{"compound": "tetragonal La2PdCu3Ge4", "space_group": "P-4m2", "method": "BEEF-vdW", "density of states within about 0.4 eV of the Fermi level [states/eV per atom]": 0.446}
{"compound": "hexagonal Mn3Fe3Ge2", "space_group": "P-6m2", "system": "neutral B_i, supercell size: 24 atoms", "method": "DFT-PBEsol", "density of states within about 0.4 eV of the Fermi level [states/eV per atom]": 1.024, "spin polarisation near the Fermi level [%]": -2.44, "net spin moment of the cell [μB]": 27.19, "largest spin moment on one atom [μB]": 1.729}
{"compound": "hexagonal Hf4GaC2Se", "space_group": "P-6m2", "system": "Sn_Ga, 1/4 substitution", "method": "DFT-r2SCAN", "density of states within about 0.4 eV of the Fermi level [states/eV per atom]": 0.230}
{"compound": "tetragonal CeNi2As2", "space_group": "P4/nmm", "system": "neutral V_Ni (5-fold site), relative to the pure elements, supercell of 30 atoms", "method": "DFT-r2SCAN", "remark": "doubtful: the cell isn't fully relaxed", "formation energy [eV]": 0.25}
{"compound": "GdCuO2", "system": "(11-20) film, film thickness ~7 Å, plane indexed on the ordered lattice, La replacing the outermost Gd atoms", "method": "HISS", "calculated band gap [eV]": 3.50}
{"compound": "cubic CrIrAl2 (110)", "space_group": "Fm-3m", "system": "8.5 Å thick film", "method": "PBEsol+DMFT", "largest lasting moment of a d shell in the paramagnet [μB]": 3.843, "largest instantaneous moment of a d shell [μB]": 4.006}
{"compound": "rhombohedral CaZnAsH", "space_group": "R-3m", "system": "neutral V_H, relative to the pure elements, supercell of 56 atoms", "method": "DFT-PBEsol", "formation energy [eV]": 1.03}
{"compound": "orthorhombic BaMgAuSiGe", "space_group": "C2221", "method": "DFT-PBEsol", "remark": "doubtful: it relaxed to a cell whose proportions differ from the given one's by over 8%", "formation energy [eV per atom]": -0.53}
{"compound": "orthorhombic InGa4N4Sb", "space_group": "Imm2", "method": "PET-OMat-S (machine-learned potential)", "volume [Å³ per atom]": 15.2}
{"compound": "Ga4Se3S", "space_group": "C2/m", "method": "HISS+SOC", "remark": "doubtful", "electron effective mass [electron masses]": 0.46}
{"compound": "hexagonal Ta2Ni3Ge", "space_group": "P63/mmc", "method": "DFT-PBEsol", "volume [Å³ per atom]": 13.0}
{"compound": "Rb4Au2O", "space_group": "C2/m", "system": "(010) surface, 10.8 Å film", "method": "mBEEF", "ionization energy [eV]": 2.90}
{"compound": "Cd4Se3Te", "space_group": "R3m", "system": "(11-20) surface, 8.7 Å film", "method": "HISS", "calculated band gap [eV]": 2.44}
{"compound": "trigonal ordered Sn0.5Ge1.5C (11-20)", "space_group": "P3m1", "system": "7.2 Å thick film", "method": "DFT-PBEsol", "density of states within about 0.2 eV of the Fermi level [states/eV per atom]": 0.316}
{"compound": "rhombohedral HfSeH2", "space_group": "R3m", "system": "neutral V_Hf, supercell size: 32 atoms", "method": "r2SCAN+D3(BJ)", "remark": "doubtful", "net spin moment of the cell [μB]": 0.444, "largest spin moment on one atom [μB]": 0.140}
{"compound": "monoclinic SnGeS2Se2", "space_group": "P21/m", "method": "DFT-r2SCAN", "remark": "doubtful", "electron effective mass [electron masses]": 0.38}